Computed values

ZnCdSc4O8 (F-43m) by MACE-MPA-0 (machine-learned potential) → formation energy -3.01 eV/atom
TaVO4 (Cmmm) by DFT (PBE) → formation energy -2.58 eV/atom
BeZn4S5 (I-4m2) by DFT (PBE) → formation energy -0.84 eV/atom
KCr8O13 (R-3) by PBE+U → formation energy -2.23 eV/atom
TiTaN2 (R-3m) by DFT (PBEsol) → formation energy -1.61 eV/atom
Gd2FeSbO7 (Imma) by PBE+U → formation energy -2.84 eV/atom
ordered Sn0.4Si0.1Ge0.5 (R3m) by DFT (r2SCAN) → formation energy 0.11 eV/atom
AgZn (P4/mmm), P4/mmm starting geometry by rSCAN (remark: doubtful: it includes the strain energy of another functional's geometry) → formation energy -0.03 eV/atom; vs measured: AgZn (β-brass (B2), Pm-3m): formation enthalpy -6.27 kJ/mol (298 K)
Ta2Nb4AsP5 (Imm2) by DFT (PBEsol) → formation energy -1.00 eV/atom
NaAu4Sb2 (R-3m) by SevenNet-0 (machine-learned potential) → formation energy -0.18 eV/atom
InGaScN3 (I4mm) by DFT (PBE) → formation energy -0.42 eV/atom
CsCuI3 (P63/mmc) by DFT (r2SCAN) (remark: doubtful: it includes the strain energy of another functional's geometry) → formation energy -0.91 eV/atom
GeSb2Se2Te2 (R-3m) by DFT (LDA) → formation energy -0.09 eV/atom
In2GaSe2S2 (P3m1) by r²SCAN+D3(BJ) → formation energy -0.64 eV/atom
Sc2AlGaSiO8 (Cm) by DFT (r2SCAN) (remark: doubtful: it includes the strain energy of another functional's geometry) → formation energy -3.01 eV/atom
ferrous sulfide (P63mc) by DFT (r2SCAN) (remark: doubtful: it includes the strain energy of another functional's geometry) → formation energy -0.10 eV/atom; vs measured: FeS (troilite, P-62c): formation enthalpy -100 kJ/mol, or -0.5182 eV/atom (298.15 K)